amorphous InGaZnO4 (cooled at 270 K/ps), O atom (bonded to 3 In and 1 Ga; 2.69 Å from the defect) at interstitial H (charge -1; as H on metal; nearest metals Ga at 1.7 Å, Zn at 1.8 Å, Zn at 2.6 Å, In at 3.0 Å and Ga at 3.1 Å) by HSE06 on r2SCAN geometries (remark: such values missed their lab check; a learned potential made the glass; usually not the lowest form at this charge) => NQCC C_Q for ¹⁷O 2.95 MHz
In-Ga-Zn oxide (amorphous, 1:1:2 metal atomic ratio), O atom (bonded to 1 In, 2 Ga and 1 Zn; 3.92 Å from the defect) at an O vacancy holding one H (charge -1; as H on metal; the missing O was bonded to 2 In and 2 Zn; nearest metals In at 1.7 Å, Zn at 1.9 Å, Zn at 2.0 Å, Zn at 2.6 Å and Zn at 3.3 Å) by HSE06 on r2SCAN geometries (remark: such values missed their lab check; a learned potential made the glass; it may ionize in a larger cell; metals trap two of the electrons, and in HSE06 such forms are almost never as stable as charge +1; includes a lasting rearrangement of the glass) => NQCC C_Q for ¹⁷O 2.99 MHz
Ga2O3 with an amorphous structure, O atom (bonded to 4 Ga; 2.92 Å from the defect) at an O vacancy holding two H (charge +2; as one H on metal and a hydroxyl; the missing O was bonded to 3 Ga; nearest metals Ga at 1.8 Å, Ga at 1.9 Å, Ga at 2.4 Å, Ga at 3.1 Å and Ga at 3.5 Å) by DFT-r2SCAN (remark: such values missed their lab check; a learned potential made the glass) => NQCC C_Q for ¹⁷O 2.66 MHz, asymmetry parameter η of the electric field gradient tensor 0.16
In-Ga-Zn oxide (amorphous, 10:1:1 metal atomic ratio), O atom (bonded to 4 In at 2.08 to 2.26 Å), quenched sample no. 2, free of defects by HSE06 on r2SCAN geometries (remark: such values missed their lab check; a learned potential made the glass) => NQCC C_Q for ¹⁷O -2.90 MHz
In2O3 with an amorphous structure, O atom (bonded to 4 In; 2.82 Å from the defect) at an O vacancy (charge 0; the missing O was bonded to 4 In; nearest metals In at 1.6 Å, In at 2.1 Å, In at 2.1 Å and In at 2.7 Å) by LAK on r2SCAN geometries (remark: such values missed their lab check; a learned potential made the glass; it may ionize in a larger cell) => NQCC C_Q for ¹⁷O -2.24 MHz
In-Ga-Zn oxide (amorphous, 1:3:6 metal atomic ratio), O atom (bonded to 1 Ga and 2 Zn at 1.79 to 1.94 Å), quenched sample no. 1, free of defects by LAK on r2SCAN geometries (remark: such values missed their lab check; a learned potential made the glass) => NQCC C_Q for ¹⁷O 4.39 MHz
amorphous In-Ga-O with In:Ga = 1:1, O atom (bonded to 3 In and 1 Ga; 3.64 Å from the defect) at interstitial H (charge -1; as H on metal; nearest metals Ga at 1.7 Å, In at 2.0 Å, In at 2.7 Å, Ga at 3.0 Å and In at 3.6 Å) by DFT-r2SCAN (remark: such values missed their lab check; a learned potential made the glass; usually not the lowest form at this charge) => NQCC C_Q for ¹⁷O -2.65 MHz, asymmetry parameter η of the electric field gradient tensor 0.76
In-Ga-Zn oxide (amorphous, 1:1:4 metal atomic ratio), O atom (bonded to 1 In and 4 Zn; to 4 Zn without the defect; 3.32 Å from the defect) at an O vacancy (charge +2; the missing O was bonded to 2 Ga and 1 Zn; nearest metals Zn at 2.6 Å, Ga at 3.0 Å, Zn at 3.1 Å, Ga at 3.1 Å and In at 3.1 Å) by LAK on r2SCAN geometries (remark: such values missed their lab check; a learned potential made the glass; includes a lasting rearrangement of the glass) => NQCC C_Q for ¹⁷O 2.46 MHz
amorphous In-Zn-O with In:Zn = 1:5, O atom (bonded to 2 In and 3 Zn; 3.31 Å from the defect) at an O vacancy (charge 0; the missing O was bonded to 1 In and 3 Zn; nearest metals Zn at 1.7 Å, Zn at 1.8 Å, Zn at 2.1 Å, In at 2.2 Å and Zn at 2.9 Å) by HSE06 on r2SCAN geometries (remark: such values missed their lab check; a learned potential made the glass; it may ionize in a larger cell; the sign means little, as η is near 1) => NQCC C_Q for ¹⁷O -2.84 MHz
In-Ga-Zn oxide (amorphous, 2:1:3 metal atomic ratio), O atom (bonded to 2 In and 2 Zn at 1.97 to 2.23 Å), quenched sample no. 2, free of defects by r2SCAN with semicore states (remark: such values missed their lab check; a learned potential made the glass) => NQCC C_Q for ¹⁷O 5.68 MHz
In-Ga-Zn oxide (amorphous, 3:1:1 metal atomic ratio), O atom (bonded to 3 In and 1 Ga; 3.89 Å from the defect) at an O vacancy holding two H (charge 0; as two H on metals; the missing O was bonded to 2 In and 2 Zn; nearest metals Zn at 1.9 Å, In at 2.2 Å, Zn at 2.5 Å, In at 2.5 Å and Zn at 3.0 Å) by LAK on r2SCAN geometries (remark: such values missed their lab check; a learned potential made the glass) => NQCC C_Q for ¹⁷O -3.26 MHz
amorphous In-Ga-Zn oxide (In:Ga:Zn = 2:2:1), O atom (bonded to 4 In; 2.63 Å from the defect) at interstitial H (charge +1; as a hydroxyl; nearest metals In at 2.5 Å, In at 2.7 Å, In at 2.7 Å, In at 2.7 Å and Zn at 2.7 Å) by DFT-r2SCAN (remark: such values missed their lab check; a learned potential made the glass; includes a lasting rearrangement of the glass) => NQCC C_Q for ¹⁷O 2.05 MHz, asymmetry parameter η of the electric field gradient tensor 0.44
amorphous In-Ga-O with In:Ga = 3:1, O atom (bonded to 1 In and 2 Ga; 3.07 Å from the defect) at interstitial H (charge -1; as a hydroxyl; nearest metals In at 2.7 Å, In at 2.7 Å, In at 2.7 Å, Ga at 2.8 Å and In at 3.2 Å) by LAK on r2SCAN geometries (remark: such values missed their lab check; a learned potential made the glass; metals trap two of the electrons, and in HSE06 such forms are almost never as stable as charge +1; includes a lasting rearrangement of the glass) => NQCC C_Q for ¹⁷O 4.62 MHz
In-Ga-Zn oxide (amorphous, 2:1:1 metal atomic ratio), O atom (bonded to 2 In and 1 Ga; 1.77 Å from the defect) at interstitial H (charge -1; as a hydroxyl; nearest metals In at 2.5 Å, Zn at 2.5 Å, In at 2.6 Å, In at 2.6 Å and Zn at 2.7 Å) by DFT-r2SCAN (remark: such values missed their lab check; a learned potential made the glass; metals trap two of the electrons, and in HSE06 such forms are almost never as stable as charge +1) => NQCC C_Q for ¹⁷O 4.27 MHz, asymmetry parameter η of the electric field gradient tensor 0.40
In-Ga-Zn oxide (amorphous, 4:2:3 metal atomic ratio), O atom (bonded to 1 In, 1 Ga and 2 Zn at 1.88 to 2.34 Å), quenched sample no. 3, free of defects by r2SCAN with semicore states (remark: such values missed their lab check; a learned potential made the glass) => NQCC C_Q for ¹⁷O -1.30 MHz
In-Ga-Zn oxide (amorphous, 3:1:2 metal atomic ratio), O atom (bonded to 3 In; 1.72 Å from the defect) at interstitial H (charge +1; as a hydroxyl; nearest metals In at 2.4 Å, In at 2.6 Å, In at 2.8 Å, In at 2.9 Å and In at 3.4 Å) by LAK on r2SCAN geometries (remark: such values missed their lab check; a learned potential made the glass) => NQCC C_Q for ¹⁷O 3.53 MHz
In-Ga-Zn oxide (amorphous, 1:2:1 metal atomic ratio), O atom (bonded to 1 In and 2 Ga at 1.85 to 2.14 Å), quenched sample no. 1, free of defects by HSE06 on r2SCAN geometries (remark: such values missed their lab check; a learned potential made the glass) => NQCC C_Q for ¹⁷O 6.44 MHz
In-Ga-Zn oxide (amorphous, 1:3:2 metal atomic ratio), O atom (bonded to 2 Ga and 1 Zn; 2.79 Å from the defect) at an O vacancy holding two H (charge +2; as one H on metal and a hydroxyl; the missing O was bonded to 2 Ga and 1 Zn; nearest metals Ga at 1.9 Å, Ga at 2.0 Å, Zn at 2.9 Å, Ga at 3.3 Å and Ga at 3.3 Å) by DFT-r2SCAN (remark: such values missed their lab check; a learned potential made the glass) => NQCC C_Q for ¹⁷O 5.12 MHz, asymmetry parameter η of the electric field gradient tensor 0.30
amorphous In-Ga-O with In:Ga = 2:1, O atom (bonded to 2 In and 1 Ga; 3.06 Å from the defect) at an O vacancy holding one H (charge +1; as H on metal; the missing O was bonded to 2 In and 1 Ga; nearest metals In at 1.9 Å, In at 2.1 Å, Ga at 2.6 Å, Ga at 3.1 Å and Ga at 3.3 Å) by HSE06 on r2SCAN geometries (remark: such values missed their lab check; a learned potential made the glass) => NQCC C_Q for ¹⁷O 6.42 MHz
In-Ga-Zn oxide (amorphous, 5:1:6 metal atomic ratio), O atom (bonded to 3 In and 1 Zn; 3.16 Å from the defect) at an O vacancy (charge 0; the missing O was bonded to 1 In and 3 Zn; nearest metals In at 1.5 Å, Zn at 1.5 Å, Zn at 2.4 Å, Zn at 2.9 Å and In at 3.5 Å) by LAK on r2SCAN geometries (remark: such values missed their lab check; a learned potential made the glass; it may ionize in a larger cell) => NQCC C_Q for ¹⁷O 2.46 MHz
amorphous Ga-Zn-O with Ga:Zn = 5:1, O atom (bonded to 3 Ga and 1 Zn; 3.19 Å from the defect) at interstitial H (charge +1; as a hydroxyl; nearest metals Ga at 2.4 Å, Zn at 2.4 Å, Ga at 2.6 Å, Ga at 3.1 Å and Ga at 3.2 Å) by LAK on r2SCAN geometries (remark: such values missed their lab check; a learned potential made the glass) => NQCC C_Q for ¹⁷O 3.65 MHz
In-Ga-Zn oxide (amorphous, 5:1:3 metal atomic ratio), O atom (bonded to 4 In at 2.16 to 2.30 Å), quenched sample no. 2, free of defects by DFT-r2SCAN (remark: such values missed their lab check; a learned potential made the glass; the sign means little, as η is near 1) => NQCC C_Q for ¹⁷O -1.59 MHz, asymmetry parameter η of the electric field gradient tensor 0.92
amorphous In-Zn-O with In:Zn = 1:2, O atom (bonded to 4 Zn at 1.96 to 2.05 Å), quenched sample no. 1, free of defects by HSE06 on r2SCAN geometries (remark: such values missed their lab check; a learned potential made the glass) => NQCC C_Q for ¹⁷O 2.02 MHz
In-Ga-Zn oxide (amorphous, 2:1:2 metal atomic ratio), O atom (bonded to 2 In and 1 Ga; to 3 In and 1 Ga without the defect; 3.75 Å from the defect) at interstitial H (charge +1; as a hydroxyl; nearest metals Ga at 2.3 Å, Zn at 2.4 Å, Ga at 2.5 Å, Ga at 2.9 Å and In at 3.3 Å) by LAK on r2SCAN geometries (remark: such values missed their lab check; a learned potential made the glass; includes a lasting rearrangement of the glass) => NQCC C_Q for ¹⁷O 2.94 MHz